First-principles data

Within PBEsol+DMFT, WFe2Ni (P4/mmm) (at 2.5 GPa) is found to have a largest lasting magnetic moment of any d shell in the paramagnetic regime of 0.616 μ_B, a largest instantaneous d-shell moment m_inst of 1.866 μ_B and a QP mass enhancement of 1.835. Within PBEsol+DMFT, Mg3MoP4 (Pmn2_1, No. 31) is found to have a largest lasting magnetic moment of any d shell in the paramagnetic regime of 0.000 μ_B and a largest instantaneous d-shell moment m_inst of 1.747 μ_B.